Computed values

We ran PBEsol on ZrOSe [P2_13] (temperature: 300) and found that its κL along the c axis at room temperature from the phonon BTE with PBEsol is 7.59 W/(m·K).

When Al2SiTe [I-42d] (temperature: 300) is calculated with PBEsol, the κL along the c axis at room temperature from the phonon BTE with PBEsol is 12.07 W/(m·K).

As measured, MgAl2O4 (Fd-3m) has a thermal conductivity of 15.1 W/(m K) (spinel, ceramic). We ran PBEsol on magnesium aluminium oxide spinel (temperature: 300) and found that its κL along the c axis at room temperature from the phonon BTE with PBEsol is 33.19 W/(m·K).

We ran PBEsol on ordered Ga0.5Al0.5Sb [R3m] (temperature: 300) and found that its κL along the c axis at room temperature from the phonon BTE with PBEsol is 30.03 W/(m·K).